DFT results

According to r2SCAN+rVV10, the yttrium indium sulfide Y2InS (R3m) has an imaginary part of the interband dielectric function at 0.5 eV of 49, an imaginary part of the interband dielectric function at 0.75 eV of 29, an imaginary part of the interband dielectric function at 1 eV of 14, an imaginary part of the interband dielectric function at 1.25 eV of 20, an imaginary part of the interband dielectric function at 1.5 eV of 19 and an imaginary part of the interband dielectric function at 2 eV of 16.

According to r2SCAN, the lanthanum rhodium gallium germanide La2Rh4GaGe3 (P-4m2) has an imaginary part of the interband dielectric function at 3 eV of 12 and an imaginary part of the interband dielectric function at 5 eV of 7.9.

According to r2SCAN, intermetallic TiPdZn (P4/nmm) has an imaginary part of the interband dielectric function at 0.5 eV of 41, an imaginary part of the interband dielectric function at 0.75 eV of 35, an imaginary part of the interband dielectric function at 1 eV of 28, an imaginary part of the interband dielectric function at 1.25 eV of 27, an imaginary part of the interband dielectric function at 1.5 eV of 24 and an imaginary part of the interband dielectric function at 2 eV of 32.

According to r2SCAN+rVV10, the ytterbium selenide Yb2Se3 (Fddd) has an imaginary part of the interband dielectric function at 3 eV of 2.6 and an imaginary part of the interband dielectric function at 5 eV of 4.1.

According to r2SCAN+rVV10, the barium gold bismuth oxide Ba5AuBi2O (P4/mmm) has an imaginary part of the interband dielectric function at 0.5 eV of 2.7, an imaginary part of the interband dielectric function at 0.75 eV of 0.87, an imaginary part of the interband dielectric function at 1 eV of 1.4, an imaginary part of the interband dielectric function at 1.25 eV of 5.2, an imaginary part of the interband dielectric function at 1.5 eV of 6.6 and an imaginary part of the interband dielectric function at 2 eV of 7.2.

According to r2SCAN, intermetallic Ti2Pd9Zn (P4/mmm) has an imaginary part of the interband dielectric function at 0.5 eV of 28, an imaginary part of the interband dielectric function at 0.75 eV of 28, an imaginary part of the interband dielectric function at 1 eV of 24, an imaginary part of the interband dielectric function at 1.25 eV of 36, an imaginary part of the interband dielectric function at 1.5 eV of 45 and an imaginary part of the interband dielectric function at 2 eV of 43.

According to r2SCAN, intermetallic Ba2Pt2Sn (C2/c) has an imaginary part of the interband dielectric function at 3 eV of 7.9 and an imaginary part of the interband dielectric function at 5 eV of 6.6.

According to r2SCAN, the calcium platinum aluminum silicide Ca2Pt3Al4Si (P-4m2) has an imaginary part of the interband dielectric function at 3 eV of 6.1 and an imaginary part of the interband dielectric function at 5 eV of 6.6.